## Pd2AuSn4 in C2/m, (110) surface, 7.5 Å film
SG4 results
remark: doubtful
density of states within about 0.2 eV of the Fermi level: 0.504 states/eV per atom

## La4RuZn2 in No. 12
HSE06 hybrid DFT results
density of states within about 0.2 eV of the Fermi level: 0.668 states/eV per atom